compound & symmetry & system & method & remark & result \\
\hline
Ti5V3Al2N6 & P3m1, trigonal & - & r2SCAN & doubtful: the cells may be in different spin or electronic states, so their differences needn't come from the stated change & c-axis length 22.91 Å \\
Mg2Cd3Se2Te3 & I-4m2, tetragonal & - & PET-OMat-S+D3(BJ) (machine-learned potential) & without LO-TO splitting & highest Γ-point phonon frequency 294 cm^-1 \\
3C-AlN & - & point defect Ni_Al, sublattice concentration 1/27 & PBEsol & - & total magnetic moment per cell 3 μB; largest local magnetic moment (spin contribution) 1.568 μB \\
Ti2Al5 & I4/mmm, tetragonal & neutral point defect Al_i, 35-atom supercell, Ti-rich conditions & PET-OMAD-S (machine-learned potential) & - & formation energy E_f 3.09 eV \\
Hf6Rh8NiPt & I4/mmm, tetragonal & - & AM05 & - & calculated band-gap energy 0.00 eV \\
AgInSe2 & Pna21 & (100) surface, 14.6 Å film & PBEsol & - & CBM depth below vacuum 4.95 eV \\
Zr10Mo10BC14 & P1 & - & HSE06 & - & N(E) within ~0.4 eV of EF 0.374 states/eV per atom \\
Hf2S & P-3m1, trigonal & (11-20) surface, 6.8 Å thick layer & PBEsol & - & surface energy 1.94 J/m² \\
MgCoO3 & R-3 & - & PBEsol & - & largest local magnetic moment (spin contribution) 0.704 μB \\
Pd3Ag4 & Immm, orthorhombic & - & PET-MAD-S 1.6 (machine-learned potential) & - & min. optical phonon freq. at Γ (imag. as negative) 51.31 cm^-1 \\
CaMg6Y2 & P-31m & neutral Mg interstitial, 54-atom cell, from the pure elements & r2SCAN & - & formation energy E_f 0.38 eV \\
Ti2Nb3CN4 & P-6m2, hexagonal & neutral point defect V_N (next to 3 Nb and 3 Ti), 40-atom supercell, elemental reference states & SG4 & doubtful: it includes the strain energy of another functional's geometry & formation energy E_f 3.47 eV \\